First-principles data

V₄InC₂As (space group #187) | r2SCAN+rVV10 | density of electronic states g(E) within roughly 0.4 eV on either side of the Fermi level 0.595 states/eV per atom
molybdenum monophosphide (space group #156), Lu_Mo defect, sublattice concentration 1/18 | DFT-r2SCAN | density of electronic states g(E) within roughly 0.4 eV on either side of the Fermi level 0.402 states/eV per atom
Mn₆WCr (space group #38) | DFT-PBEsol | density of electronic states g(E) within roughly 0.4 eV on either side of the Fermi level 1.315 states/eV per atom | spin polarization ratio near the Fermi energy 43.93 % | highest spin moment of any atom 2.153 μ_B
PtPd₅Cu₆ (space group #65) | DFT-PBEsol | density of electronic states g(E) within roughly 0.4 eV on either side of the Fermi level 1.123 states/eV per atom | G_VRH 51.53 GPa | polycrystalline Young's modulus (Hill) 141.9 GPa | Voigt-Reuss-Hill Poisson ratio ν_VRH 0.377 | polycrystalline longitudinal elastic wave velocity v_l 4.702 km s⁻¹ | transverse elastic wave velocity in the polycrystal 2.092 km s⁻¹
ScPd₁₄Au (space group #123), neutral V_Pd defect (site 3 of 5), calculated in a cell of 32 atoms | DFT-PBEsol | density of electronic states g(E) within roughly 0.4 eV on either side of the Fermi level 1.326 states/eV per atom
Y₄P₃Se (space group #139) | DFT-HSE06 | density of electronic states g(E) within roughly 0.4 eV on either side of the Fermi level 0.198 states/eV per atom
SrIrCuZn (space group #160), neutral Cu_Zn defect, calculated in a cell of 32 atoms | DFT-PBEsol | density of electronic states g(E) within roughly 0.4 eV on either side of the Fermi level 0.474 states/eV per atom
YRu₂Zn₂C (space group #123) | HSE12s | density of electronic states g(E) within roughly 0.4 eV on either side of the Fermi level 0.347 states/eV per atom | G_VRH 94.31 GPa | polycrystalline Young's modulus (Hill) 238.8 GPa | stiffness matrix element C11 385.9 GPa | stiffness matrix element C12 102.6 GPa | stiffness matrix element C13 88.23 GPa
Ba6PN2 (space group P-1) | HSE12s | density of electronic states g(E) within roughly 0.4 eV on either side of the Fermi level 0.445 states/eV per atom
RhCo₃ (space group #194), neutral Cᵢ defect, calculated in a cell of 24 atoms | DFT-PBEsol | density of electronic states g(E) within roughly 0.4 eV on either side of the Fermi level 1.137 states/eV per atom | spin polarization ratio near the Fermi energy -17.61 % | highest spin moment of any atom 1.715 μ_B
PdAgF₆ (space group #2) | DFT (LDA) (remark: doubtful: the average over energy may be far from the value at the Fermi level itself, and can even change the other way) | density of electronic states g(E) within roughly 0.4 eV on either side of the Fermi level 0.602 states/eV per atom
TaNi₄Cu (space group #216), Fe_Ni defect, sublattice concentration 1/16 | DFT-HSE06 | density of electronic states g(E) within roughly 0.4 eV on either side of the Fermi level 0.399 states/eV per atom | spin polarization ratio near the Fermi energy -6.42 % | net spin magnetic moment per cell 8.996 μ_B | highest spin moment of any atom 3.231 μ_B
Sr₂IrGaO₆ (space group #12), neutral Oᵢ defect, calculated in a cell of 30 atoms | DFT-r2SCAN (remark: doubtful: two programs disagree under PBEsol) | density of electronic states g(E) within roughly 0.4 eV on either side of the Fermi level 0.256 states/eV per atom | net spin magnetic moment per cell 6 μ_B | highest spin moment of any atom 0.957 μ_B
CaLaAgSi₃ (space group #69), Ga_Si defect (site 1 of 2), sublattice concentration 1/12 | r2SCAN+SOC | density of electronic states g(E) within roughly 0.4 eV on either side of the Fermi level 0.338 states/eV per atom
Pd₂Au₇CuSn₆ (space group #6), Ag_Au defect (site 6 of 7), sublattice concentration 1/14 | optPBE-vdW | density of electronic states g(E) within roughly 0.4 eV on either side of the Fermi level 0.358 states/eV per atom
ordered Hf₀.₅Ti₀.₅N (space group #160) | DFT-PBEsol | density of electronic states g(E) within roughly 0.4 eV on either side of the Fermi level 0.402 states/eV per atom
V₂GaC (space group #194), Li_V defect, sublattice concentration 1/16 | BEEF-vdW | density of electronic states g(E) within roughly 0.4 eV on either side of the Fermi level 0.584 states/eV per atom
Sr₂Ti₂O₅ (space group #123), neutral V_Ti defect, calculated in a cell of 36 atoms | DFT-PBEsol | density of electronic states g(E) within roughly 0.4 eV on either side of the Fermi level 0.316 states/eV per atom
ordered Si₀.₅Ge₀.₂₅Sn₀.₂₅ (space group #25) | DFT-HSE06 | density of electronic states g(E) within roughly 0.4 eV on either side of the Fermi level 0.056 states/eV per atom
BePbSb₂ (space group #122) | DFT-r2SCAN | density of electronic states g(E) within roughly 0.4 eV on either side of the Fermi level 0.139 states/eV per atom
MgRh2Pt (space group P4/mmm), Pb substituting for Mg, 1 in 8 | DFT-HSE06 | density of electronic states g(E) within roughly 0.4 eV on either side of the Fermi level 0.504 states/eV per atom
Ti₅Pt (space group #10) | DFT-PBEsol | density of electronic states g(E) within roughly 0.4 eV on either side of the Fermi level 1.335 states/eV per atom | G_VRH 38.24 GPa | polycrystalline Young's modulus (Hill) 105.4 GPa | Voigt-Reuss-Hill Poisson ratio ν_VRH 0.378 | polycrystalline longitudinal elastic wave velocity v_l 5.074 km s⁻¹ | transverse elastic wave velocity in the polycrystal 2.251 km s⁻¹
CoIn8 (space group P31m) | DFT-PBEsol | density of electronic states g(E) within roughly 0.4 eV on either side of the Fermi level 0.491 states/eV per atom
ZrCuGa (space group F-43m) | DFT-HSE06 | density of electronic states g(E) within roughly 0.4 eV on either side of the Fermi level 0.171 states/eV per atom